{"compound": "ordered Mg₀.₅Zn₀.₅Se", "space_group": "#115", "system": "Ge_Mg defect, ordered alloy", "method": "r2SCAN+rVV10", "QTAIM charge of the Ge atom with the defect in the +2 charge state [e]": 1.05, "QTAIM charge of the Ge atom with the defect in the +1 charge state [e]": 0.84, "QTAIM charge of the Ge atom with the defect in the 0 charge state [e]": 0.73}